When LaYAl2O6 (P4/mmm) is calculated with r2SCAN, the theoretical band gap is 3.68 eV. We ran PET-OMAD-S (machine-learned potential) on Ruddlesden-Popper Sr2SnO4 (I4/mmm) and found that its lowest optical phonon at the zone centre (negative if imaginary) is 79.62 cm⁻¹. When PbV2SnO6 (Fm-3m) is calculated with PBEsol, the energy of formation is -1.96 eV/atom. We ran PBE on a 2D form of germanium disulphide (+0.8% in-plane biaxial strain) and found that its electron affinity is 4.44 eV. When LuGaAl2O6 (R3) is calculated with PBEsol, the hole mass (harmonic mean over directions) is 1.785 m_e. When LaBiCr2O6 (R3) (at 5 GPa) is calculated with r2SCAN, the hole mass (harmonic mean over directions) is 3.500 m_e and the largest spin moment on one atom is 2.754 μB. We ran PBEsol on ordered Ta0.5Nb0.5Al3 (C2/m) (at a pressure of 2 GPa) and found that its volume is 15.4 Å³/atom. We ran LDA+U on ordered PbZr0.5Ti0.5O3 (R3m) (remark: doubtful: it includes the strain energy of another functional's geometry) and found that its energy relative to the Cm structure is -22.12 meV/atom. We ran GFN1-xTB (tight binding) on Ga2AlP3 (Imm2) and found that its volume is 22.1 Å³/atom. When ZnSnS3 (P3m1) (initial space group P3m1) is calculated with PET-OMat-S+D3(BJ) (machine-learned potential), the bulk modulus is 24 GPa. We ran SevenNet-0 (machine-learned potential) on Cs4MgAs2Cl12 (R-3m) and found that its bulk modulus is 9 GPa. We ran PBE+D3(BJ) on ordered Hf0.5Ti0.5S0.5Se1.5 (P3m1) (uniaxial strain ε = -0.75% along [11-20]) and found that its mean transverse strain is 0.139 %. We ran LDA on HfSnO4 (Cmmm) (biaxial ε_∥ = -1.5%, (001) plane) and found that its energy relative to the unstrained cell is 6.138 meV/atom and its mean in-plane stress, positive in tension is -5.451 GPa. When AcBr3 (P63/m) is calculated with r2SCAN, the static permittivity is 8.4. We ran TPSS on ordered W0.5Mo0.5O3 (P4/n) (biaxial ε_∥ = +0.5%, (001) plane) and found that its volume is 14.2 Å³/atom. We ran B3LYP on CuAuGa2Se4 (I-4) and found that its theoretical band gap is 1.13 eV.